{"formula": "(10-10) surface of LaCl3", "case": "reaction La* + 3 Cl* + 2 H(Me2amd)(g) → La vacancy + LaCl(Me2amd)2(g) + 2 HCl(g) (Me2amd = N,N'-dimethylacetamidinate) at a top La atom (originally bonded to 8 Cl), 1.96 nm² cell", "xc": "rev-vdW-DF2//r2SCAN+rVV10", "remark": "r2SCAN+rVV10 missed its lab check on which materials etch", "overall ΔE per removed atom [eV]": 5.18}
{"formula": "amorphous form of HfF4", "case": "reaction Hf* + 4 F* + 4 H2(g) → Hf vacancy + HfH4(g) + 4 HF(g) at a top Hf atom (originally bonded to 6 F), 1.39 nm² cell", "xc": "r2SCAN+rVV10", "remark": "this method missed its lab check on which materials etch; one site of one small amorphous model", "overall ΔE per removed atom [eV]": 12.62}
{"formula": "β-PbF2(111) surface", "case": "reaction Pb* + 2 F* + 2 HNMe2(g) → Pb vacancy + Pb(NMe2)2(g) + 2 HF(g) at a top Pb atom (originally bonded to 7 F), 1.35 nm² cell", "xc": "RPBE//r2SCAN+rVV10", "remark": "r2SCAN+rVV10 missed its lab check on which materials etch; may include a rearrangement of the surface; the vacancy's form may be peculiar to r2SCAN+rVV10", "overall ΔE per removed atom [eV]": 4.91}
{"formula": "bulk Y2O3 crystal", "sg": "Ia-3", "case": "etch reaction 1/2 Y2O3(s) + 3 CH3OH(g) → Y(OCH3)3(g) + 1.5 H2O(g)", "xc": "r2SCAN+rVV10", "overall ΔE per removed atom [eV]": 2.91}
{"formula": "CrF3(01-12) at its fivefold site", "case": "reaction Cr* + 3 F* + 2 HNMe2(g) → Cr vacancy + CrF(NMe2)2(g) + 2 HF(g) at a top Cr atom (originally bonded to 5 F), 1.27 nm² cell", "xc": "r2SCAN+rVV10", "remark": "this method missed its lab check on which materials etch; includes a rearrangement of the surface", "overall ΔE per removed atom [eV]": 7.13}
{"formula": "bulk NiF2 crystal", "sg": "P42/mnm", "case": "etch reaction NiF2(s) + PMe3(g) → NiF2(PMe3)(g)", "xc": "r2SCAN+rVV10", "remark": "a structure isn't fully relaxed; another spin state is close in energy", "overall ΔE per removed atom [eV]": 1.91}
{"formula": "bulk MgO crystal", "sg": "Fm-3m", "case": "etch reaction MgO(s) + 2 HCl(g) + PEt3(g) → MgCl2(PEt3)(g) + H2O(g)", "xc": "rev-vdW-DF2//r2SCAN+rVV10", "remark": "only r2SCAN+rVV10 has a lab check's verdict", "overall ΔE per removed atom [eV]": 0.13}
{"formula": "(010) surface of YF3", "case": "reaction Y* + 3 F* + 2 SiI4(g) → Y vacancy + YFI2(g) + 2 SiFI3(g) at a top Y atom (originally bonded to 8 F), 1.66 nm² cell", "xc": "ωB97M-V//r2SCAN+rVV10", "remark": "r2SCAN+rVV10 missed its lab check on which materials etch", "overall ΔE per removed atom [eV]": 5.63}